First-principles data

crystal & system & method & remark & result \\
\hline
amorphous InGaZnO4 & O atom (bonded to 1 In, 1 Ga and 1 Zn; 3.75 Å from the defect) at interstitial H (charge -1; as H on metal; nearest metals Ga at 1.7 Å, Zn at 1.7 Å, Ga at 3.0 Å, In at 3.3 Å and Ga at 3.4 Å) & r²SCAN & not checked against measurements; a learned potential made the glass; the structure isn't a minimum in HSE06; usually not the lowest form at this charge; without the cell's charged background, about 0.2 eV higher per unit of positive charge; with the core hole its sign may differ & O 1s XPS binding energy shift (initial-state approximation) referenced to the mean of all O sites in the defect-free film 0.01 eV; initial-state O 1s core-level binding energy shift relative to the same atom in the defect-free structure -0.01 eV \\
gaseous BCl2(OH) & name: dichloro(hydroxy)borane & ωB97M-V//ωB97X-D3(BJ) & - & chlorine 3p content of the orbital vacated by vertical electron removal 98 %; rms radius of the hole orbital for vertical ionization 1.9 Å \\
HN(CH$_{3}$)$_{2}$ on the γ-TiAl(110) surface terminated by Al & - & r2SCAN+rVV10//rev-vdW-DF2 & the same calculation in rev-vdW-DF2 missed its lab check; the slab's lower magnetic state isn't used & adsorbate binding energy (negative = attractive) -1.26 eV; formation energy E$_{f}$ with respect to gaseous CH$_{4}$, NH$_{3}$ and H$_{2}$ 0.86 eV \\
antipolar o-HfO$_{2}$ (Pbca) containing 6.25% Al and 6.25% Y on a cation basis plus compensating V_O on 3.12% of the O sublattice & zero stress, one Hf$_{28}$Al$_{2}$Y$_{2}$O$_{62}$ special quasirandom structure (SQS) & DFT-LDA & not checked against measurements & shortest cell edge in the pseudocubic setting 4.971 Å; intermediate pseudocubic lattice parameter 5.006 Å; largest of the three pseudocubic cell lengths 5.147 Å \\
Ga$_{2}$O$_{3}$ (amorphous) & Ga atom (bonded to 5 O; 3.22 Å from the defect) at an O vacancy holding one H (charge +1; as H on metal; the missing O was bonded to 4 Ga; nearest metals Ga at 1.8 Å, Ga at 2.1 Å, Ga at 2.2 Å, Ga at 2.3 Å and Ga at 3.4 Å) & LAK on r2SCAN geometries & such values missed their lab check; a learned potential made the glass & NQCC C_Q for Ga-71 -16.9 MHz \\
the gas-phase ligand exchange SiH2I2 + Zn(C2H5)2 → SiHI2CH2CH3 + ZnH(C2H5) & - & transition-state theory with Eckart tunneling on r2SCAN-D4//ωB97X-D3(BJ) & not checked against measurements & log₁₀ of the rate coefficient in cm³ molecule⁻¹ s⁻¹ at 100 °C in the high-pressure limit -30.0; log₁₀ of the rate coefficient in cm³ molecule⁻¹ s⁻¹ at 200 °C in the high-pressure limit -26.9; log₁₀ of the rate coefficient in cm³ molecule⁻¹ s⁻¹ at 300 °C in the high-pressure limit -24.9; log₁₀ of the rate coefficient in cm³ molecule⁻¹ s⁻¹ at 400 °C in the high-pressure limit -23.4 \\
polar orthorhombic (Pca21) Hf0.5Zr0.5O2 & (111) film at -3% biaxial strain, one quasi-random Hf16Zr16O64 cell, uniform polarization reversal with the polar and spacer layers swapping roles & HSE06 on r2SCAN+rVV10 geometries & not checked against measurements & ferroelectric switching barrier 20.5 meV per formula unit \\
(di-sec-butylamino)silane adsorbed on bare Cu(111) & coverage 1.14 per nm², intact & vdW-DF2 & the same calculation in r2SCAN+rVV10 missed its lab check & electronic adsorption energy ΔE$_{ads}$, exothermic negative -0.67 eV \\